hydrogen transfer from adsorbed CH2N to the N-terminated ε-TaN(10-11) surface to form adsorbed HCN by RPBE//rev-vdW-DF2 (remark: not checked against measurements) -> reaction energy (each species adsorbed separately) -0.68 eV
dissociation of adsorbed AlH(CH3)2Cl into adsorbed Al(CH3)2Cl and H on the Al/Sc-terminated Al3Sc(111) surface by r2SCAN+rVV10//rev-vdW-DF2 (remark: this method puts whole depositions too far uphill) -> reaction energy (each species adsorbed separately) -0.27 eV
bare TiC(100), reaction HfCl4 → HfCl3* + Cl* at a full inhibitor layer of butanethiol (bound by BuSH → C4H9S* + H*; 2.5 per nm²), 1.21 nm² cell by optB88-vdW//r2SCAN+rVV10 (remark: not checked against measurements) -> reaction energy (from the separated reactants to the adsorbed products) -1.87 eV
OH-terminated amorphous SiO2 (4.1 OH nm⁻²), reaction O-H* + Zr(NMe2)4 → O-Zr(NMe2)3* + HNMe2 (Zr(NMe2)4 = tetrakis(dimethylamido)zirconium) at a full inhibitor layer of bis(dimethylamino)dimethylsilane (bound by SiMe2(NMe2)2 + H* → SiC4H12N* + C2H7N; 2.1 per nm²), less one molecule per cell,, slab cell with a surface area of 1.45 nm² by r2SCAN+rVV10 (remark: not checked against measurements; one patch of a glass that a learned potential made; the reference layer relaxed to a lower form; the slab has a lower form) -> reaction energy (from the separated reactants to the adsorbed products) -2.10 eV, reaction energy (from the separated reactants to the separated products) -1.34 eV
the reaction H2* → 2 H* on Ru(0001) precovered with 7.9 H per nm², 1.02 nm² cell by RPBE//rev-vdW-DF2 (remark: not checked against measurements) -> reaction energy (each species adsorbed separately) -0.62 eV
dissociation of adsorbed SiF2I into adsorbed SiFI and F on the Co/Si-terminated CoSi(100) surface by optB88-vdW//rev-vdW-DF2 (remark: not checked against measurements) -> reaction energy (each species adsorbed separately) 0.60 eV
reaction Co(CH3CH(CH2)CH3)(tmeda)Cl* + H* → Co(tmeda)Cl* + CH3CH(CH3)CH3* on Al/Co-terminated CoAl(110), tmeda: tetramethylethylenediamine by r2SCAN+rVV10//rev-vdW-DF2 (remark: this method puts whole depositions too far uphill; a bond is so stretched that an adsorbate may be little more than its pieces; the energy of spin polarization is rev-vdW-DF2's; the slab's lower magnetic state isn't used) -> reaction energy (each species adsorbed separately) -0.52 eV
the reaction Al(CH3)2Cl2* + RuCl(CO)3* → Ru(CH3)Cl(CO)3* + Al(CH3)Cl2* on Al-terminated RuAl(100) by r2SCAN+rVV10//rev-vdW-DF2 (remark: this method puts whole depositions too far uphill) -> reaction energy (each species adsorbed separately) 0.87 eV
Cu(100) with 1.0 F per nm² on its terrace, etch step *CuF + *F → CuF2(g) (the Cu is an adatom, and takes F from the terrace), 1.01 nm² cell by r2SCAN+rVV10 (remark: not checked against measurements) -> reaction energy (to the adsorbed products, before desorption) -0.12 eV
reaction Rh(hfac)(CO)2* → Rh(hfac)(CO)* + CO* on Rh(111), hfac: hexafluoroacetylacetonate by r2SCAN+rVV10//rev-vdW-DF2 (remark: this method puts whole depositions too far uphill; the slab's lower magnetic state isn't used) -> reaction energy (each species adsorbed separately) 0.20 eV
dissociation of adsorbed SiF3CH3 into adsorbed CH3 and adsorbed SiF3 on the Ru/Si-terminated (110) surface of CsCl-type RuSi by r2SCAN+rVV10//rev-vdW-DF2 (remark: not checked against measurements) -> reaction energy (each species adsorbed separately) -0.06 eV
biaxially strained Cl-covered Si(001)-(2×1), ε = +3.0%, reaction Sn (second layer) + Si (top layer) → Sn (top layer) + Si (second layer) (direct exchange between the top two layers; the two bonded atoms swap places directly, with no adatom or vacancy to help), lateral cell area of 2.51 nm² by rev-vdW-DF2//r2SCAN+rVV10 (remark: not checked against measurements) -> reaction energy 0.09 eV
Mo(110)-mediated cleavage of adsorbed cyclo[CH(O)CHCHCHCH] into surface-bound C5H5 and O fragments by r2SCAN+rVV10//rev-vdW-DF2 (remark: not checked against measurements) -> reaction energy (each species adsorbed separately) -1.73 eV
the reaction (EtCp)* → cyclo[C(CHCH3)CHCHCHCH]* + H* on Ni(111) by rev-vdW-DF2 (remark: not checked against measurements) -> reaction energy (each species adsorbed separately) -0.30 eV
amorphous InGaZnO4 with 6.9 OH per nm², etch step HCl(g) → Cl (on 1 Ga) + H (on 1 O) (HCl splitting its H-Cl bond, starting over Zn and O), 1.16 nm² cell by RPBE//r2SCAN+rVV10 (remark: not checked against measurements; one patch of a glass that a learned potential made; the surface is metastable, as it has a lower form) -> reaction energy (from the separated reactants to the product) -0.36 eV
Al(CH3CH(CH2)CH3)(Me-amd)* → Al(CH3CH(CH2)CH3)* + Me-amd* on the Al/Ni-terminated NiAl(110) surface, Me-amd: N,N'-dimethylacetamidinate by optB88-vdW//rev-vdW-DF2 (remark: this method puts whole depositions too far uphill) -> reaction energy (each species adsorbed separately) 0.53 eV
clean Si(001)-(2×1) under +1.5% biaxial strain, reaction N (adatom) + Si (top layer) → N (top layer) + Si (adatom) (an adatom's exchange into the top layer), lateral cell area of 2.44 nm² by rev-vdW-DF2//r2SCAN+rVV10 (remark: not checked against measurements) -> reaction energy 0.52 eV
Si(100)-(2×1):H with one H on each dimer atom, etch step F2(g) → F (on a further Si and a further Si) + F (on its neighbour Si), with the surface's Si-Si parted (the first reaction of F2 near the Ge-Si dimer bond of (*Si)2(*SiH)GeH; Ge in place of the reacting Si atom), A = 1.18 nm² per surface cell by rev-vdW-DF2//r2SCAN+rVV10 (remark: not checked against measurements) -> reaction energy (from the separated reactants to the product) -5.73 eV
amorphous Al2O3 with 7.2 OH per nm², reaction OH* + AcOH → OAc* + H2O (AcOH = acetic acid), 1.11 nm² cell by r2SCAN+rVV10 (remark: not checked against measurements; one patch of a glass that a learned potential made; other bonds change too; the slab has a lower form) -> reaction energy (from the separated reactants to the separated products) -0.63 eV, desorption energy of the gaseous product 0.39 eV
H atom transfer from adsorbed SiH2Br to the Si-terminated C54-TiSi2(111) surface, leaving SiHBr* by r2SCAN+rVV10//rev-vdW-DF2 (remark: not checked against measurements) -> reaction energy (each species adsorbed separately) -0.30 eV
model native oxide of Cu: Cu2O(100), bridging OH coverage 5.6 per nm², reaction O-H* + Ru(chd)(CO)3 → O-Ru(CO)3(chd·H)* (Ru(chd)(CO)3 = tricarbonyl(1,3-cyclohexadiene)ruthenium), slab cell with a surface area of 1.43 nm² by HSE06-D3(BJ)//r2SCAN+rVV10 (remark: not checked against measurements) -> reaction energy (from the separated reactants to the adsorbed products) 0.21 eV
clean m-HfO2(-111), etch step PF3(g) → F (on 1 Hf) + PF2 (on 2 Hf and 1 O) (PF3 breaking its P-F bond), A = 1.31 nm² per surface cell by r2SCAN+rVV10 (remark: not checked against measurements) -> reaction energy (from the separated reactants to the product) -1.49 eV
reaction Ti(CH3CH(CH3)O)2N* → Ti(CH3CH(CH3)O)2* + N* on N/Ti-terminated TiN(100) by r2SCAN+rVV10//rev-vdW-DF2 (remark: this method puts whole depositions too far uphill) -> reaction energy (each species adsorbed separately) 2.73 eV
a-Si3N4 surface at coverages of 4.3 nm⁻² for NH2 and 4.3 nm⁻² for NH, etch step (*N)2SiF2 + HF(g) + NH3(g) → (*N)SiF3 + *NH + NH3(g) (HF breaking the Si-N back bond, with NH3 as the proton's relay; once the site has reacted with 1 HF), cleavage of the 1.75 Å bond of the Si initially coordinated by F at 1.59 and 1.61 Å and N at 1.73 and 1.75 Å, cell area 1.16 nm² by r2SCAN+rVV10 (remark: not checked against measurements; its edge-sharing tetrahedra may be unusually reactive; one patch of a glass that a learned potential made; one site of one small amorphous model; the surface is metastable, as it has a lower form) -> reaction energy (from the separated reactants to the separated products) -1.45 eV, reaction energy (from the separated reactants to the adsorbed products, before desorption) -1.89 eV, desorption energy of the gaseous product 0.44 eV
breakup of surface-bound Al(CH3CH(CH3)O)Cl into AlCl and CH3CH(CH3)O adsorbates on aluminum-terminated gamma-TiAl(110) by optB88-vdW//rev-vdW-DF2 (remark: this method puts whole depositions too far uphill) -> reaction energy (each species adsorbed separately) 0.40 eV
adsorbate-free Si(001)-2×1 with one P atom on the nearest crystallographically similar top site not bonded to the site, reaction AsH3(g) → AsH2* + H* (dissociative adsorption) at the two atoms of one dimer (bare Si and bare Si), lateral cell area of 2.36 nm² by RPBE//r2SCAN+rVV10 (remark: not checked against measurements) -> reaction energy (from the separated reactants to the product) -1.94 eV
surface reaction CH3NH* → CH3N* + H* on the Si-terminated MnP-type RhSi(011) surface (axes b < a < c) by RPBE//rev-vdW-DF2 (remark: not checked against measurements) -> reaction energy (each species adsorbed separately) 1.28 eV
the reaction AlCpCl2* → AlCl2* + (Cp)* on Al-terminated θ-CuAl2(001) by optB88-vdW//rev-vdW-DF2 (remark: this method puts whole depositions too far uphill) -> reaction energy (each species adsorbed separately) -0.07 eV
low-k organosilicate glass (SiCOH) with a 1:3 CH3:Si ratio (Si30C10O55H30 supercell), reaction Si-O + HCl → Si-Cl + H-O of one molecule with one Si-O bond, lowest-lying among such bonds considered by r2SCAN on r2SCAN+rVV10 geometries (remark: the same calculation in r2SCAN+rVV10 missed its lab check on reaction energies; the glass is a bond-switching model) -> reaction energy (from the free gas and the empty glass, negative if favourable) -0.22 eV
H-covered Si(001)-2×1, reaction Cl(g) + H* → HCl(g) (abstraction by a radical) at a surface Si atom, 2.36 nm² cell by HSE06-D3(BJ)//r2SCAN+rVV10 with a ωB97M-V cluster correction (remark: not checked against measurements; the path is probably at a poor site) -> reaction energy (from the separated reactants to the separated products) -0.99 eV, reaction energy (from the separated reactants to the adsorbed products, before desorption) -1.16 eV, desorption energy of the gaseous product 0.17 eV
4H-SiC(0001), with one H on each top Si atom, reaction Si-H* + MoO2Cl2 → Si-MoO2Cl* + HCl, 0.98 nm² cell by HSE06-D3(BJ)//r2SCAN+rVV10 (remark: not checked against measurements; on the hexagonally stacked one of this polytype's two terraces) -> reaction energy (from the separated reactants to the adsorbed products) 0.57 eV, reaction energy (from the separated reactants to the separated products) 0.84 eV, desorption energy of the gaseous product 0.27 eV
clean W(110) surface, reaction C7H5O* + H2 → benzaldehyde + H* at a full inhibitor layer of benzaldehyde (bound by benzaldehyde → C7H5O* + ½ H2; 2.0 per nm²), slab cell with a surface area of 1.48 nm² by RPBE//r2SCAN+rVV10 (remark: r2SCAN+rVV10 missed its lab check on layers' densities and losses) -> reaction energy (from the separated reactants to the adsorbed products) -0.63 eV, reaction energy (from the separated reactants to the separated products) 1.21 eV, desorption energy of the gaseous product 1.84 eV